With r²SCAN+rVV10, we obtain for Zn3In2S6 [P3m1] an E_f of -0.81 eV atom⁻¹.

Calculations on cubic Ta-Ir-Sn compound TaIrSn [F-43m] with r²SCAN with spin-orbit coupling yield an electronic band gap (r2SCAN meta-GGA, SOC included) of 1.10 eV.